First-principles data

compound	space group	theory	result
Ti2Rh2AsP	P-4m2	PBEsol	bulk modulus B 181 GPa
L12 Ni3Co	Pm-3m	PBEsol+DMFT	largest long-lived d-shell local moment in the paramagnetic state 1.412 μB; largest instantaneous d-electron local moment 1.794 μB; quasiparticle mass enhancement 3.170
trigonal ordered Hg0.25Cd0.75Se0.25Te0.75	P3m1, No. 156	r2SCAN50+SOC	calculated direct gap Eg,dir 2.553 eV
RhPt2Pd	P4/mmm	HSE06	elastic modulus C13 224.0 GPa; elastic modulus C33 297.9 GPa; elastic modulus C44 77.89 GPa; νH 0.391; isotropic aggregate VP 4.382 km s⁻¹; vt (polycrystal) 1.852 km s⁻¹